Within r²SCAN, N on O's site in amorphous In-Ga oxide (In:Ga = 1:5) (at an O site originally bonded to Ga at 1.87 Å, Ga at 1.91 Å, Ga at 1.92 Å) (remark: a learned potential made the glass; not checked against measurements, and a related check on crystals missed; one site in one model) is found to have a V_O filling energy per ½N$_{2}$ (charge 0 vacant, -1 occupied, ε$_{F}$ at the CBM, negative if energy is released) of -0.10 eV and a V_O filling energy per ½N$_{2}$ (charge +2 vacant, -1 occupied, ε$_{F}$ at the CBM, negative if energy is released) of 0.59 eV.

Within HSE06 (relaxed in HSE06), substitutional N at the O site in amorphous InGaZnO$_{4}$ (site-averaged value) (remark: a learned potential made the glass; not checked against measurements, and a related check on crystals missed) is found to have a V_O filling energy per ½N$_{2}$ (charge 0 vacant, -1 occupied, ε$_{F}$ at the CBM, negative if energy is released) of 0.24 eV and a V_O filling energy per ½N$_{2}$ (charge +2 vacant, -1 occupied, ε$_{F}$ at the CBM, negative if energy is released) of 0.08 eV.

O-site N in amorphous In-Ga mixed oxide ([In]:[Ga] = 3:1) (original O-site coordination: 1 Ga + 3 In at 2.01, 2.07, 2.08 and 2.28 Å, respectively) was studied in r²SCAN (remark: a learned potential made the glass; not checked against measurements, and a related check on crystals missed; one site in one model), where its V_O filling energy per ½N$_{2}$ (charge 0 vacant, -1 occupied, ε$_{F}$ at the CBM, negative if energy is released) equals 1.04 eV and its V_O filling energy per ½N$_{2}$ (charge +2 vacant, -1 occupied, ε$_{F}$ at the CBM, negative if energy is released) equals 1.86 eV.

Within r²SCAN, F_O in amorphous In-Ga-Zn-O (In:Ga:Zn = 1:3:2) (site: O, original bonds: O–Ga 1.82 Å, O–Ga 1.83 Å, O–Zn 1.99 Å) (remark: a learned potential made the glass; not checked against measurements; one site in one model) is found to have a V_O filling energy per ½F$_{2}$ (charge 0 vacant, +1 occupied, ε$_{F}$ at the CBM, negative if energy is released) of -3.97 eV and a V_O filling energy per ½F$_{2}$ (charge +2 vacant, +1 occupied, ε$_{F}$ at the CBM, negative if energy is released) of -5.37 eV.